Calculated properties

Calculations on Ca_Al–S_N in AlN (in its lowest form at each charge) with HSE06 (remark: not checked against measurements) yield a trap level Et − Ev (+1/0) of 0.76 eV, a dε(+1/0)/dP, referenced to the VBM of 2 meV/GPa and a d[EC − ε(+1/0)]/dP of 42 meV/GPa.

Calculations on Si–C bond cleavage in the SiC or SiCO cluster model SiF3-CH2SiH3 by NH2O⁻ in aqueous solution (3 further explicit waters, etchant at 1 mol/L, associative path) with PBE0-D3(BJ)/SMD//B3LYP-D4 (remark: this method missed its lab check) yield a free energy of the pre-reaction complex with respect to the isolated reactants at 25 °C of 27.1 kJ mol⁻¹, a free-energy difference at 25 °C (first intermediate, an adduct, minus separated reactants) of -41.6 kJ mol⁻¹, a Gibbs free energy of TS2 (Si–O bond formation) relative to the separated reactants at 25 °C of 3.6 kJ mol⁻¹, a Gibbs free energy of the second intermediate (adduct) relative to the separated reactants at 25 °C of -5.6 kJ mol⁻¹, a G_rel of the 3rd TS (3 H transfers, T = 25 °C, separated reactants as reference) of 25.6 kJ mol⁻¹ and a free energy of adduct intermediate IM3 with respect to the isolated reactants at 25 °C of -3.8 kJ mol⁻¹.

With r2SCAN, we obtain for a Zn atom (bonded to 5 O; to 4 O without the defect; 3.68 Å from the defect) at an O vacancy (charge +2; the missing O was bonded to 1 In and 3 Zn; nearest metals Zn at 2.4 Å, Zn at 2.5 Å, Zn at 2.7 Å, Zn at 3.1 Å and In at 3.1 Å) in amorphous ternary oxide containing indium and zinc in a mole ratio of 1 to 5 (remark: such values missed their lab check; a learned potential made the glass; includes a lasting rearrangement of the glass) a ⁶⁷Zn NMR quadrupolar coupling parameter C_Q of -28.2 MHz and an asymmetry parameter η of the electric field gradient tensor of 0.38.

With DD-r²SCAN, we obtain for Mg on C's site next to a vacancy of C in C (Fd-3m) (net spin 3 μB at charge -1 and 2 μB at charge -2) (remark: the spin is unsure) a trap level Et − Ev (−1/−2) of 3.26 eV and a trap depth Ec − Et (−1/−2) of 2.33 eV.

Calculations on an ordered monolayer of the carboxylic acid C9H18O2 (R-COOH → RCOO* + ½ H2, R = octyl) on pristine TiC(100) (5.36 molecules per nm², 1 per cell) with r²SCAN+rVV10 on rev-vdW-DF2 geometries (remark: this kind of calculation missed its lab check; such changes were mostly too negative) yield a ΔWF upon coating of -0.35 eV.

Calculations on SiH2I2* → SiH2I* + I* on Cl-precovered, Si-terminated TaSi2(10-12) (9.2 Cl/nm²) (1.53 nm² cell) with rev-vdW-DF2 (remark: this method missed its lab check on clean surfaces' barriers; the layer has a lower arrangement that the search missed; the barrier may be too high, as the path starts above the reactants' lowest state; the surface itself rearranges; counts from the reactant's rearranged layer; the top may be too high, as its layer is in a higher form than the reactant's; may include a further rebuilding of the surface; the layer is metastable; DFT didn't follow the whole path) yield a TS energy vs. gas-phase reactant of 2.17 eV.

With harmonic transition-state theory on r²SCAN+rVV10//rev-vdW-DF2, we obtain for N2H4* + I* → NH2NH* + HI* on the N-terminated ε-TaN(10-11) surface (remark: the same calculation in rev-vdW-DF2 missed its lab check on barriers) a log10 of the forward rate constant in s⁻¹ at 200 °C, per site at unit coverages of -3.5, a log10 of the forward rate constant in s⁻¹ at 300 °C, per site at unit coverages of -0.5, a log10 of the forward rate constant in s⁻¹ at 400 °C, per site at unit coverages of 1.5 and a log10 of the site-normalized backward rate constant in s⁻¹ at unit coverages, 300 °C of 8.1.

With r2SCAN, we obtain for InP (P6_3mc, No. 186) (wurtzite structure, in tension along [0001], other stresses relaxed) a true tensile stress at 1% strain of 1.19 GPa, a true tensile stress at 2.5% strain of 2.93 GPa, a true tensile stress at 5% strain of 5.68 GPa, a true tensile stress at 7.5% strain of 8.16 GPa, a true tensile stress at 10% strain of 10.2 GPa and a true tensile stress at 12.5% strain of 11.7 GPa.

With HSE06, we obtain for the point defect Cr_Sn in tetragonal rutile SnO2 (charge +1, spin 1/2, about D2h symmetry, nucleus: Cr with 6 O at 1.89 to 1.90 Å, part of the defect and with the most spin) (remark: the ground state is unsure) a N↑ − N↓ in the atom's Voronoi cell of 1.319 electrons, a l = 0 projected spin population in the atom's PAW sphere of 0.012 electrons, an atomic p spin population ρp (PAW sphere) of 0.019 electrons and an atomic d spin population ρd (PAW sphere) of 1.306 electrons.

Calculations on the band of the bend of CH bonded to two C and Pt (mixed with the bend of CH bonded to two C and Ir; C-C stretch of CH bonded to two C and Pt; the 2nd highest in wavenumber of 4 such; one mode per cell) at the reacting site after the step Pt(MeCp)Me3 → Pt(MeCp)Me2* + Me* on clean Ir(111) surface (1.0 nm² cell) with PBEsol (remark: such values missed their lab check in r2SCAN+rVV10; other bonds also changed, which the equation doesn't show; the product may have lower forms) yield a harmonic frequency of 1033 1/cm.

With r²SCAN+rVV10, we obtain for the etch step (*O)2Si(OH)2 + H2O(g) → (*O)Si(OH)3 + *OH (H2O breaking the Si-O back bond, with a neighbouring group of the surface as the proton's relay; once the site has reacted with 1 H2O) on amorphous SiO2 surface with 1.4 free OH/nm² (at the Si that starts bonded to O at 1.61, O at 1.63, O at 1.63 and O at 1.64 Å, whose 1.63 Å bond breaks, 1.45 nm² cell) (remark: one patch of a glass that a learned potential made; one site of one small amorphous model; the surface is metastable, as it has a lower form) a theoretical Eg of the thin slab before reaction, surface states included of 6.00 eV.

Calculations on Hf_Al–V_Al in alpha-Al2O3 (R-3c, No. 167) (charge -1, spin 1/2, about C1 symmetry, nucleus: Al with 6 O at 1.84 to 1.99 Å, 1.99 Å from the atom with the most spin) with HSE06 yield a ²⁷Al quadrupolar coupling constant of 4.92 MHz, a ηQ of 0.59, a N↑ − N↓ in the atom's Voronoi cell of -0.006 electrons, a l = 0 projected spin population in the atom's PAW sphere of -0.001 electrons, an atomic p spin population ρp (PAW sphere) of -0.003 electrons and an atomic d spin population ρd (PAW sphere) of -0.002 electrons.

Calculations on the reaction Rh(CH2CHCH2)(CO)2* → Rh(CO)2* + CH2CHCH2* on Rh(211) precovered with 7.5 NH per nm² (1.07 nm² cell) with rev-vdW-DF2 (remark: the layer rearranges into a higher form than its reference, and a lower one may exist) yield a Rh–C distance in the transition state, breaking bond of 2.53 Å, a magnitude of the imaginary vibrational wavenumber at the saddle point, slab kept rigid of 102 1/cm, a Q_ads^TS (Bader, net) of -0.50 e and a ZPE correction to Ea,fwd of -0.01 eV.

With r²SCAN with HSE06 band edges + a polaron self-interaction correction, we obtain for the point defect Sr_In in ordered In0.125Al0.875N (Cm, No. 8) (an ordered alloy) (remark: the host's gap may be too narrow; this method missed its lab check) a trap level Et − Ev (0/−1) of 1.81 eV and a trap depth Ec − Et (0/−1) of 2.72 eV.

With rev-vdW-DF2, we obtain for a single Mg adatom on bare CoSi2(111), ending in a Si-Co-Si trilayer (remark: the same calculation in r2SCAN+rVV10 missed its lab check on barriers) an Ea for hopping along the fast-diffusion direction of 0.622 eV.

With harmonic transition-state theory on RPBE//rev-vdW-DF2, we obtain for HI decomposition (HI* → H* + I*) over Cl-modified Ru(0001) with 6.9 Cl adatoms per nm² (1.02 nm² cell) (remark: the reactant is unbound in this method, so this means little) a log₁₀ of the forward rate constant kf (s⁻¹) at 200 °C of 11.0, a log₁₀ of the forward rate constant kf (s⁻¹) at 300 °C of 11.4 and a log₁₀ of the forward rate constant kf (s⁻¹) at 400 °C of 11.7.

With r2SCAN, we obtain for interstitial Cl in Ti2CN (I41/amd) (another low site, Cl takes a site of N and pushes that atom out, Cl next to 6 Ti and 7 C and 4 N, one N atom moved from its own site to a site of C, host C displaced off the lattice sites, 0.03 Å from the nearest ideal N site) (remark: not checked against measurements; the lowest interstitial has a host atom off its site, which may take a high barrier to reach; the small cell strains the interstitial, raising its energy) an energy relative to r2SCAN's most stable site (Cl next to 6 Ti, 8 N and 1 C, host C displaced off the lattice sites), without zero-point energy of 0.10 eV.

With r²SCAN + T-matrix and Boltzmann transport, we obtain for the point defect H_C in 4H-SiC (4H polytype, quasi-cubic (k) C site, charge -1, H relaxed off the site, no free-carrier scattering, 1e20 defects/cm³, averaged over directions) (remark: this method missed its lab check on dopants that give free carriers; the defect's scattering is probably a little low; rough, as a distortion around the defect is nearly unstable) a κ_lat at room temperature with the defect modeled as a pure force-constant perturbation of 99.1 W m⁻¹ K⁻¹.

With PBEsol, we obtain for the band of the rock of CH2 bonded to two C (the higher in wavenumber of 2 such; one mode per cell) at the reacting site after the step Ru(chd)(CO)3 → Ru(chd)(CO)2* + CO (chd = 1,3-cyclohexadiene) on β-Si3N4(0001) with 6.0 NH2 and 6.0 NH per nm² (1.5 nm² cell) (remark: not checked against measurements; the product may have lower forms) an integrated IR absorption intensity per cell, polarised along the surface normal of 0.0 km/mol.

With HSE06, we obtain for Mg_In–Mg_In in bixbyite In2O3 (Ia-3, No. 206) (in its lowest form at each charge) (remark: the pair may not be bound; not checked against measurements) a lowest eigenvalue of the elastic dipole tensor in charge state -2, with the Fermi level at the VBM (positive for lattice expansion) of -7.3 eV, an intermediate principal value of the elastic dipole tensor (positive = expansive) for charge state -2, Fermi level at the VBM of -6.4 eV and a most positive principal value of the elastic dipole tensor for charge state -2, Fermi level pinned at the VBM (positive for an expansive defect) of -6.1 eV.

With RPBE//rev-vdW-DF2, we obtain for NH2NH* → NH2* + NH* on Pt(111) an activation energy from the adsorbed reactant of 0.89 eV.

Calculations on the step along [011] on the (100) surface of Co (Fm-3m) (unreconstructed, one layer high, from the vicinal (3 -1 1) surface with terraces 3.7 Å wide) with RPBE on rescaled PBEsol geometries (remark: such dipoles came out smaller than the few measured ones) yield a step-induced dipole moment μ per edge repeat (μ > 0 lowers the work function) of 0.032 D.

Calculations on an H atom (neighbours Zn at 1.64 Å (which has 3 O), Zn at 1.74 Å (3 O); nearest O at 2.65 and 2.88 Å) at an O vacancy holding one H (charge +1; as H on metal; the missing O was bonded to 1 In and 2 Zn; nearest metals Zn at 1.9 Å, Zn at 2.0 Å, In at 2.3 Å, Zn at 2.8 Å and Zn at 3.1 Å) in amorphous multicomponent oxide with In, Ga and Zn cations in a mole ratio of 5:1:6 with HSE06 on r²SCAN geometries (remark: such values missed their lab check, which had only other elements; a learned potential made the glass; includes a lasting rearrangement of the glass) yield a ²H QCC (C_Q) of 0.074 MHz and an asymmetry parameter η of the electric field gradient tensor of 0.25.

With transition-state theory on PBEsol with r²SCAN+rVV10's prefactor, we obtain for an isolated Nb adatom at the A step of stepped Re(0001) (square microfacet) (remark: the same calculation in r2SCAN+rVV10 missed its lab check on barriers) a terrace diffusion hop rate per path at 25 °C of 7e+06 s⁻¹, a terrace diffusion hop rate per path at 100 °C of 9.2e+07 s⁻¹, a terrace diffusion hop rate per path at 250 °C of 1.7e+09 s⁻¹ and a terrace diffusion hop rate per path at 400 °C of 8.7e+09 s⁻¹.